Within rev-vdW-DF2, the surface reaction CH<sub>3</sub>C(CH)C(CH)CH<sub>3</sub>* + O* ⟶ CH<sub>3</sub>C(C)C(CH)CH<sub>3</sub>* + OH* on the Ru(10-11) slab is found to have a d<sub>TS</sub>(C-H), breaking bond of 1.31 Å, a H···O distance in the TS geometry (bond making) of 1.41 Å, a modulus of the imaginary harmonic frequency of the transition structure on a rigid slab of 1296 1/cm, a net charge on the adsorbate at the saddle point (Bader partitioning) of -1.43 e and a ZPE correction to the forward barrier of -0.14 eV.